β-Mo2BaTeO9, temperature: 300 K by r2SCAN → phonon frequency below which 50% of the heat is carried for a grain size of 100 nm 44 cm⁻¹, phonon frequency below which 90% of the heat is carried for a grain size of 100 nm 334 cm⁻¹
Ga4SiO8 (C2/m) by r2SCAN → electron-phonon contribution to the band gap temperature coefficient at 300 K (fixed lattice) -0.63 meV/K, zero-point vibrational correction to the bandgap without lattice expansion -607 meV, electron-phonon renormalization of the band gap at 300 K (fixed lattice) -703 meV
RuOF3 (P212121) by r2SCAN and HSE06 → frequency of the strongest IR mode 814 cm⁻¹, integrated intensity of the strongest infrared absorption band 1186 km/mol, IR intensity summed over all modes 3401 km/mol, frequency of the highest polar LO mode 875 cm⁻¹
rubidium scandium hafnium selenide (Rb3Sc3HfSe8) (R-3m, rhombohedral), temperature: 300 K by r2SCAN+rVV10 → cubic force at classical thermal amplitudes (% of harmonic) 19, percentage of the inverse lifetime of heat-carrying phonons due to four-phonon collisions 6, percentage contribution of tunneling to thermal conductivity 9
C12H10Cl2HgN2O4 (P-1), holes by r2SCAN + spin-orbit coupling → absolute Seebeck coefficient S(T = 300 K) at doping level N = 1e+18 cm⁻³ 640 uV/K, absolute Seebeck coefficient S(T = 300 K) at doping level N = 1e+19 cm⁻³ 441 uV/K, absolute Seebeck coefficient S(T = 300 K) at doping level N = 1e+20 cm⁻³ 239 uV/K, absolute Seebeck coefficient S(T = 300 K) at doping level N = 1e+21 cm⁻³ 38 uV/K
Na2SiO3 (Cmc21) by r2SCAN → frequency of the strongest IR mode 1022 cm⁻¹, integrated intensity of the strongest infrared absorption band 602 km/mol, IR intensity summed over all modes 2718 km/mol, frequency of the highest polar LO mode 1107 cm⁻¹
barium strontium scandium oxide (Ba2SrSc2O6) (I4/mmm, tetragonal), p-type transport by r2SCAN + spin-orbit coupling → absolute Seebeck coefficient S(T = 600 K) at doping level N = 1e+18 cm⁻³ 640 uV/K, absolute Seebeck coefficient S(T = 600 K) at doping level N = 1e+19 cm⁻³ 442 uV/K, absolute Seebeck coefficient S(T = 600 K) at doping level N = 1e+20 cm⁻³ 247 uV/K, absolute Seebeck coefficient S(T = 600 K) at doping level N = 1e+21 cm⁻³ 98 uV/K
ordered Mg0.2Cd0.8Te (R3m, rhombohedral) by HSE06 + spin-orbit coupling → thermopower S (undoped, a direction, 900 K) -547 uV/K
Ti6C5 (C2/m) by r2SCAN → titanium phonon band centre 302 cm⁻¹, carbon phonon band centre 587 cm⁻¹
CrN2 (P-6m2), at 300 K by r2SCAN → phonon frequency below which 50% of the heat is carried for a grain size of 100 nm 287 cm⁻¹, phonon frequency below which 90% of the heat is carried for a grain size of 100 nm 448 cm⁻¹
Fe3O4 (Cmcm) by r2SCAN+U → ω_max 625 cm⁻¹, mean vibrational frequency 330 cm⁻¹, Debye temperature θD from the average phonon frequency 633 K, widest phononic band gap 0 cm⁻¹, zero-point vibrational energy 61.4 meV atom⁻¹, cV(298 K) 0.600 kJ/(kg K); vs lab value: Fe3O4 (Fd-3m): Debye temperature 314 K (300 to 800 K, effective value for Fe on octahedral B site only, from recoil-free fraction, Mössbauer line areas)
ordered In0.75Al0.25N (Cm, monoclinic), free carriers (electrons) by r2SCAN + spin-orbit coupling (remark: The undoped crystal's own electrons and holes change the coefficient by 10 μV/K or more up to 10¹⁸ per cm³ at 900 K, and the second set's often at heavier doping and lower temperature too. Those values hang on the gap, and on giving electrons and holes the same relaxation time. r2SCAN usually makes a gap too narrow. HSE06 gives these bands a gap of 1.42 eV) → absolute Seebeck coefficient S(T = 600 K) at doping level N = 1e+18 cm⁻³ -307 uV/K, absolute Seebeck coefficient S(T = 600 K) at doping level N = 1e+19 cm⁻³ -136 uV/K, absolute Seebeck coefficient S(T = 600 K) at doping level N = 1e+20 cm⁻³ -45 uV/K
CaCd2As2 (P-3m1), electrons by r2SCAN + spin-orbit coupling (remark: The undoped crystal's own electrons and holes change the coefficient by 10 μV/K or more up to 10¹⁸ per cm³ at 900 K, and the second set's often at heavier doping and lower temperature too. Those values hang on the gap, and on giving electrons and holes the same relaxation time. r2SCAN usually makes a gap too narrow. HSE06 gives these bands a gap of 0.87 eV) → peak τ-scaled power factor σS²/τ at 300 K 3.0 ×10¹⁰ W/(m K² s), peak τ-scaled power factor σS²/τ at 600 K 11 ×10¹⁰ W/(m K² s), peak τ-scaled power factor σS²/τ at 900 K 31 ×10¹⁰ W/(m K² s)
stannite GaZn2CuSe4 (I-42m, tetragonal) by r2SCAN → lattice vibrational free energy at 50 K 28 meV atom⁻¹, lattice vibrational free energy at 100 K 23 meV atom⁻¹, lattice vibrational free energy at 200 K 2 meV atom⁻¹, lattice vibrational free energy at 298 K -30 meV atom⁻¹, lattice vibrational free energy at 600 K -172 meV atom⁻¹, lattice vibrational free energy at 1000 K -420 meV atom⁻¹
TaGa2Al intermetallic (I-4m2, tetragonal) by r2SCAN → median phonon energy weighted by contribution to the resistivity at 77 K 15 meV
CuBaSF (P4/nmm, tetragonal), p-type transport by r2SCAN + spin-orbit coupling → absolute Seebeck coefficient S(T = 600 K) at doping level N = 1e+18 cm⁻³ 710 uV/K, absolute Seebeck coefficient S(T = 600 K) at doping level N = 1e+19 cm⁻³ 511 uV/K, absolute Seebeck coefficient S(T = 600 K) at doping level N = 1e+20 cm⁻³ 313 uV/K, absolute Seebeck coefficient S(T = 600 K) at doping level N = 1e+21 cm⁻³ 120 uV/K
GaSiS3 (P-31m, trigonal) by r2SCAN + spin-orbit coupling → thermopower S (undoped, a direction, 900 K) -535 uV/K, intrinsic Seebeck coefficient along the c axis at 900 K 37 uV/K
Fe2NiPt3 (Cmmm) by PBEsol → majority-spin plasma energy 5.3 eV, majority-spin electronic density of states N_↑(EF) 0.21 per eV per atom, λep for majority-spin carriers 0.15, majority-spin transport electron-phonon coupling constant 0.13, minority-spin plasma energy 2.4 eV, minority-spin DOS at EF 0.62 per eV per atom
Pb3SnTe4 (P4/mmm), Sn 3d5/2 core level by HSE06 → EB referred to the valence-band maximum (VBM) 483.07 eV
rubidium strontium chromium oxide (Rb2SrCr2O8) (R-3m, rhombohedral), free carriers (electrons) by HSE06 + spin-orbit coupling → peak τ-scaled power factor σS²/τ at 300 K 12 ×10¹⁰ W/(m K² s), peak τ-scaled power factor σS²/τ at 600 K 14 ×10¹⁰ W/(m K² s), peak τ-scaled power factor σS²/τ at 900 K 14 ×10¹⁰ W/(m K² s)
NASICON-type MnTi4P6O24 by r2SCAN+U → lattice vibrational free energy at 50 K 93 meV atom⁻¹, lattice vibrational free energy at 100 K 92 meV atom⁻¹, lattice vibrational free energy at 200 K 85 meV atom⁻¹, lattice vibrational free energy at 298 K 71 meV atom⁻¹, lattice vibrational free energy at 600 K 0.0 meV atom⁻¹, lattice vibrational free energy at 1000 K -146 meV atom⁻¹
strontium germanide (Sr5Ge3) (I4/mcm, tetragonal) by HSE06 + spin-orbit coupling → intrinsic Seebeck coefficient at 300 K with DOS scattering -74 uV/K, intrinsic Seebeck coefficient at 600 K with DOS scattering -29 uV/K, intrinsic Seebeck coefficient at 900 K with DOS scattering -26 uV/K
tellurite (TeO2), p-type transport by HSE06 + spin-orbit coupling → peak τ-scaled power factor σS²/τ at 300 K 9.5 ×10¹⁰ W/(m K² s), peak τ-scaled power factor σS²/τ at 600 K 29 ×10¹⁰ W/(m K² s), peak τ-scaled power factor σS²/τ at 900 K 46 ×10¹⁰ W/(m K² s)
Al3AgAs2Se2 (P-4m2, tetragonal), temperature: 600 K by r2SCAN → median mean free path Λ of thermal energy carriers 4.9 nm, median group velocity vg of the heat carriers 1.9 km s⁻¹, median phonon lifetime (heat-carrying modes) 2.6 ps